Q: What does r2SCAN+rVV10 give for the removal of one surface atom as H2O(g) on rearranged form of hydroxylated tetragonal SrTiO3(001), SrO-ended, with OH that bridge two Sr and lattice OH, after adsorbing 1.7 HCl per nm² (1.21 nm² cell) (remark: not checked against measurements; a rebuilt layer, which a real surface needn't reach; an upper bound)?
A: The removal energy at the easiest site found, with any ligands taken from the surface is 1.02 eV.

Q: What does r2SCAN+rVV10 give for the removal of one surface atom as SiBr4(g) on initially bare CoSi2(111), ending in a Si-Co-Si trilayer, after adsorbing 8.2 Br per nm² (1.10 nm² cell) (remark: not checked against measurements; an upper bound)?
A: The removal energy at the easiest site found, with any ligands taken from the surface is 4.24 eV.

Task: estimate the rev-vdW-DF2//r2SCAN+rVV10 result for the removal of one surface atom as SiF4(g) on initially bare Si(111), with adatoms and rest atoms (2×2), after adsorbing 5.9 HF per nm² (1.53 nm² cell) (remark: not checked against measurements; a rebuilt layer, which a real surface needn't reach; an upper bound).
Answer: removal energy at the easiest site found, with any ligands taken from the surface 6.28 eV

Q: What does RPBE//r2SCAN+rVV10 give for the removal of one surface atom as Ge(g) on O/Si$_{0.5}$Ge$_{0.5}$(100)-p(2×2) (buckled dimers) at 9.8 O nm⁻², from the clean surface (1.23 nm^2 surface supercell) (remark: not checked against measurements; a rebuilt layer, which a real surface needn't reach; an upper bound; one random arrangement of the alloy)?
A: The removal energy at the easiest site found, with any ligands taken from the surface is 5.63 eV.